DFT results

formula, symmetry, system, method, remark, result
gas-phase reaction GeMe3Br → GeMe2Br + Me, -, -, a collision-limit estimate on ωB97M-V//PBE0-D3(BJ), not checked against measurements, log10 of the upper limit to the high-pressure-limit rate constant (s⁻¹) at 200 °C -17.6; log10 of the upper limit to the high-pressure-limit rate constant (s⁻¹) at 300 °C -11.3; log10 of the upper limit to the high-pressure-limit rate constant (s⁻¹) at 400 °C -6.8
Sr-doped polar orthorhombic HfO2 (Pca2₁) with Sr on 6.25% of cation sites and charge-compensating vacancies on 3.12% of O sites, -, "mechanically free, single SQS configuration Hf30Sr2O62, uniform polarization flip, spacer layers turn polar and polar layers turn into spacers", r2SCAN, the same calculation in r2SCAN+rVV10 missed its lab check; real films switch at far lower fields, "intrinsic coercive field from the maximum slope of the switching path, forward 8.3 MV/cm; intrinsic Ec from the steepest slope of the path (backward) 4.9 MV/cm"
amorphous Al2O3 with 7.2 OH groups/nm², -, "C atom (in a molecule with no bond to the surface; bonded to 3 H and Si; C-Si 1.84 Å) of intact adsorbed SiMe3Cl, areal coverage of 0.90 per square nanometer", PBEsol ΔSCF on r2SCAN+rVV10 geometries, "its lab check passed, but had no case like this; one small patch, and a learned potential made the glass; the surface is metastable, as it has a lower form; at best metastable, as a reacted form is lower", "EB(C 1s) (adsorbate-free surface E_vac = 0, calibrated to one experimental line) 288.53 eV"
"reaction SiH2Cl2(a) → SiHCl2(a) + H(a) on δ-Ni2Si(100), Ni termination, b < a < c axis convention", -, -, r2SCAN+rVV10//rev-vdW-DF2, not checked against measurements, ΔE of reaction with adsorbates at infinite separation -0.29 eV
PtAl, P213, "free-standing 0.95 nm diameter [110] nanowire, 34 atoms per repeat, as Al17Pt17", RPBE on rescaled r2SCAN geometries, not checked against measurements; partly reconstructed from the ideal cut, energy per atom relative to the bulk crystal at 0 K 0.667 eV/atom; excess energy normalized by the nominal surface area at 0 K 1.71 J m-2
gaseous C5F12, -, name: perfluoropentane, ωB97X-D3(BJ), -, shortest carbon–fluorine bond length 1.333 angstrom; length of the longest C–F bond 1.349 angstrom; distance between bonded carbon atoms 1.564 angstrom
Cu, Fm-3m, "under a constant hydrostatic pressure of 4 GPa, in tension along [100], other stresses relaxed, stress and strain counted from the hydrostatic state", r2SCAN, -, lateral strain ε_lat normal to the plane containing the load axis and [010] at 1% longitudinal tensile strain -0.4 %; lateral strain ε_lat normal to the plane containing the load axis and [010] at 2.5% longitudinal tensile strain -1.0 %; lateral strain ε_lat normal to the plane containing the load axis and [010] at 5% longitudinal tensile strain -1.9 %; lateral strain ε_lat normal to the plane containing the load axis and [010] at 7.5% longitudinal tensile strain -2.6 %
"Sn_4 on bare Si(100)-p(2×2) featuring buckled surface dimers, no passivation", -, "most favorable adsorption geometry found, cluster unreacted with the surface", PBEsol, the same calculation in r2SCAN+rVV10 missed its lab check; may include a change of the surface itself; the flat form isn't level, per-atom dissociation energy of the supported cluster into isolated adatoms 0.27 eV; energy cost of splitting off one atom as an isolated adatom 0.09 eV
2H-AlN, -, "selenium-for-nitrogen substitution, charge state -1", PBEsol, -, on-site force constant of Se along the softest direction 14.9 eV/Å²; intermediate principal value of the onsite force-constant tensor Φii of the selenium atom 17.7 eV/Å²; on-site force constant of Se along the stiffest direction 18.0 eV/Å²
bridged organosilica glass (SiCOH) with 25% CH2 and 75% O bridges (simulated as Si32C16O48H32), -, "reaction Si-C + H2 → Si-H + H-C of one molecule with one Si-C bond, lowest value found among bonds of this type", r2SCAN on r2SCAN+rVV10 geometries, "barely checked against measurements; the glass is a bond-switching model; probably about 0.2 eV too low, to judge by coupled cluster on molecules", TS energy (relative to the isolated molecule and bare glass) 2.67 eV
*SiHF → *SiF + *H on NbSi2(10-12) (Si-terminated), -, -, harmonic transition-state theory on RPBE//rev-vdW-DF2, the surface itself rearranges, log10 of the forward rate coefficient in s⁻¹ at 200 °C 13.0; log10 of the forward rate coefficient in s⁻¹ at 300 °C 13.1; log10 of the forward rate coefficient in s⁻¹ at 400 °C 13.1
WHF4⁺ formation from gas-phase WHF5 (e⁻ + WHF5 → WHF4⁺ + F + 2e⁻), -, -, PBE0-D3(BJ)//ωB97X-D3(BJ), not checked against measurements, thermodynamic energy threshold E_thr at 0 K 13.18 eV
amorphous InGaZnO4 quenched at 3 K/ps, -, "Ga atom (bonded to 4 O; 2.57 Å from the defect) at interstitial H (charge +1; as a hydroxyl; nearest metals Ga at 2.5 Å, Ga at 2.6 Å, In at 2.6 Å, In at 2.7 Å and In at 2.7 Å)", HSE06 on r2SCAN geometries, such values missed their lab check; a learned potential made the glass, C_Q(⁷¹Ga) 11.2 MHz
tetragonal (P42/nmc) HfO2 with Cd on 3.12% of the cation sites and compensating vacancies on 1.56% of the O sites, -, "stress-free, one quasi-random Hf31CdO63 cell", r2SCAN+rVV10, -, Bader charge of Cd (average) 1.35 e; Bader charge of Hf (average) 2.74 e; Bader charge of O (average) -1.37 e
gaseous Si(NMe2)4, -, name: tetrakis(dimethylamino)silane, ωB97X-D3(BJ), -, zero-point energy EZP 9.106 eV
5-layer stack of GaSe in AbbA BccB AbbA BccB AbbA stacking, -, "stacking written from the bottom layer up, anion sites capitalized", rev-vdW-DF2 with spin-orbit coupling, not checked against measurements, CBM energy at the Γ point referenced to the top-surface vacuum level -4.412 eV; CBM weight on layer 1 from the bottom 16 %; CBM weight on layer 2 from the bottom 22 %; CBM weight on layer 3 from the bottom 25 %; CBM weight on layer 4 from the bottom 22 %; CBM weight on layer 5 from the bottom 16 %